MEAM (force field) run on D03-ordered Fe3Al, +2% biaxial strain in the (001) plane, other dimensions held finished: energy relative to the unstrained cell = 9.447 meV/atom, mean in-plane stress, positive in tension = 6.051 GPa
r²SCAN+rVV10 run on cubic Fr2AgAsCl6 in No. 225, +1.2% biaxial strain in the (001) plane finished: energy relative to the unstrained cell = 1.363 meV/atom, mean in-plane stress, positive in tension = 0.619 GPa
MS-B86bl run on hexagonal YAl2 in No. 191, +1% biaxial strain in the (0001) plane (remark: doubtful) finished: energy relative to the unstrained cell = 1.634 meV/atom
LDA run on orthorhombic CdZn3S4 in No. 38, +1.6% biaxial strain in the (001) plane finished: energy relative to the unstrained cell = 2.357 meV/atom, mean in-plane stress, positive in tension = 1.255 GPa